{"compound": "orthorhombic LiNaNb2S6", "space_group": "Pmm2", "method": "GGA-PBEsol", "wavenumber of the lowest-lying optical phonon at the Brillouin zone centre (negative if imaginary) [cm⁻¹]": -89.36}
{"compound": "ZrMoN2", "space_group": "P-6m2", "method": "BLYP", "DOS within ~0.2 eV of E_F [states/eV per atom]": 0.538, "⟨v_F⟩ [10⁵ m/s]": 2.556}